DFT results

Task: estimate the r2SCAN+D3(BJ) result for a copper dopant on a silicon site in beta-yttrium disilicate (1 of 6 replaced).
Answer: substitution energy 10.71 eV

Q: What does DFT (r2SCAN) give for MoTi$_2$Si$_2$ [P4/mbm, no. 127]?
A: The lattice constant a is 6.513 Å and the lattice constant c is 3.476 Å.

Task: estimate the PET-OMat-S (machine-learned potential) result for a neutral Al interstitial in AgAl7 [P4/mmm] (32-atom cell, Al-rich).
Answer: formation energy 2.03 eV

Task: estimate the r2SCAN+D3(BJ) result for a (010)-oriented surface of CaSr$_5$O$_6$ [C2/m, no. 12] (slab thickness = 10.8 Å).
Answer: computed band gap 2.22 eV

Task: estimate the hybrid DFT (HSE06) result for hexagonal C40 titanium disilicide.
Answer: density of states within about 0.4 eV of the Fermi level 0.310 states/eV per atom

Q: What does DFT (r2SCAN) give for BiPS [Pnma, no. 62]?
A: The density of states within about 0.4 eV of the Fermi level is 0.097 states/eV per atom.

Task: estimate the rev-vdW-DF2 result for the (110) surface of TiTaMoAl [P4mm] (11.5 Å film).
Answer: density of states within about 0.2 eV of the Fermi level 0.778 states/eV per atom

Q: What does DFT (PBEsol) give for Cd substituting for Si (site 3 of 3) in 6H-SiC [P63mc] (1 in 24) (remark: doubtful: the moment doesn't fit the electron count, so bands are partly filled on this k-mesh)?
A: The net spin moment of the cell is 0.625 μB and the largest spin moment on one atom is 0.095 μB.

Q: What does r2SCAN+rVV10 give for a gold dopant on a lead site in galena (lead sulfide) (1 of 16 replaced) (remark: doubtful)?
A: The substitution energy is 2.08 eV.

Q: What does r2SCAN+rVV10 give for a nanosheet of WAg$_2$Se$_4$ [I-42m, no. 121] (1-layer)?
A: The mean electron effective mass is 2.08 electron masses.

Task: estimate the LAK result for a neutral cadmium monovacancy in Zn$_2$CdMgO$_4$ [I-42m, no. 121] (supercell size: 32 atoms).
Answer: net spin moment of the cell 2 μB and largest spin moment on one atom 0.423 μB

Q: What does DFT (r2SCAN) give for a (010)-oriented surface of TaFeSr$_2$O$_6$ [P2$_1$/c, no. 14] (slab thickness = 5.6 Å) (remark: not the ground state)?
A: The ionization potential is 3.82 eV.

Q: What does r2SCAN+SOC give for In substituting for Si (site 3 of 3) in Nb5Si3 [Fmmm] (1 in 12)?
A: The density of states within about 0.4 eV of the Fermi level is 0.370 states/eV per atom.

Task: estimate the hybrid DFT (HSE06) result for an aluminum dopant on an iron site in ZnAuFe [P4/nmm, no. 129] (1 of 8 replaced).
Answer: density of states within about 0.4 eV of the Fermi level 0.297 states/eV per atom, spin polarisation near the Fermi level -21.54 %, net spin moment of the cell 20.05 μB and largest spin moment on one atom 3.133 μB

Task: estimate the hybrid DFT (HSE06) result for a (100)-oriented surface of CrNb$_4$N$_5$ [I4/m, no. 87] (slab thickness = 10.3 Å) (remark: doubtful: it includes the strain energy of another functional's geometry).
Answer: surface energy 1.42 J/m²

Task: estimate the DFT (PBEsol) result for a (010)-oriented surface of Ga$_4$Sr$_3$ [Immm, no. 71] (slab thickness = 9.4 Å).
Answer: work function 2.88 eV